Calculated properties

CoNi3Cu2 (space group P3m1), +2.4% uniaxial strain along [11-20], other dimensions held; DFT (PBEsol); magnetic moment 0.53 Bohr magnetons per atom